Computed values

| Compound | System | Method | Remark | Change in oxygen K-edge X-ray absorption onset energy from that of the same atom without the defect [eV] | O K-edge absorption centroid shift relative to the same atom without the defect [eV] |
|---|---|---|---|---|---|
| indium zinc oxide (amorphous, 1 In per 3 Zn) | O atom (neighbours Zn at 1.94 Å (which has 4 O), Zn at 1.99 Å (4 O), Zn at 2.06 Å (4 O), Zn at 2.07 Å (4 O); 3.94 Å from the defect) at an O vacancy (charge 0; the missing O was bonded to 4 Zn; nearest metals Zn at 1.2 Å, Zn at 1.5 Å, Zn at 2.6 Å, Zn at 3.0 Å and Zn at 3.0 Å) | r²SCAN with half a core hole | such values missed their lab check; a learned potential made the glass; it may ionize in a larger cell; includes a lasting rearrangement of the glass | -0.18 | -0.25 |